First-principles data

According to RPBE//r2SCAN+rVV10, the reaction O-GaEt2* + H2O → O-GaEt(OH)* + C2H6 (co-reactant's ligand exchange; following O-H* + GaEt3 → O-GaEt2* + C2H6; the grafted Ga is bonded to one O and one OH of the surface) on α-cristobalite SiO2(101) with single silanols (one OH per surface Si) at 4.9 per nm² (A = 1.63 nm² per surface cell) (remark: not checked against measurements) has a binding energy before reaction (negative if bound) of -0.58 eV, a reaction energy after desorption of the gaseous product, relative to the separated reactants of -0.85 eV, a reaction energy ΔE, separated reactants → separated products, at the most favorable site found of -1.32 eV, a reaction energy excluding product desorption (separated reactants to adsorbed products) of -0.83 eV and a desorption energy of the gaseous product of -0.02 eV.